At the ωB97X-D3(BJ) level, the saddle point for the gas-phase RuOF<sub>4</sub> + H<sub>2</sub>S → Ru(OH)(SH)F<sub>4</sub> addition (singlet pathway) (remark: spin-contaminated) shows a d(H–S) of the breaking bond of 1.73 Å, a MBO of the breaking H–S bond of 0.41, a length of the forming Ru–S bond of 2.45 Å, a Mayer bond order between the bond-forming Ru and S atoms of 0.94, a length of the forming H–O bond of 1.13 Å and a Mayer bond order between the bond-forming H and O atoms of 0.54.